{"compound": "V4NiGa", "space_group": "Cmmm", "system": "(100) surface, 7.8 Å film", "method": "PBEsol", "density of states within about 0.2 eV of the Fermi energy [states/eV per atom]": 1.053}
{"compound": "BiSbP2S2", "space_group": "No. 1", "method": "GW (G0W0 from r2SCAN)", "calculated energy gap [eV]": 1.5}